Computed values

Crystal, Space group, Case, Method, Surface energy γ [J m-2]
Sr5Sn2(001) surface, No. 15, 12.6 Å thick film, PET-OMat-S (machine-learned potential), 0.5